Within r2SCAN+rVV10, Mo/Cu(100) (single adatom, 1.5% biaxial compression) is found to have a d_TS(ad–Cu), shortest, lowest-barrier hop of 2.50 Å, a transition-state height above the clean surface's topmost atom, for the lowest-barrier hop of 2.06 Å, a Bader charge at the transition state of the lowest-barrier hop of 0.36 e and an absolute Hirshfeld spin moment of the adatom at the saddle point of the easiest hop of 4.37 μ_B.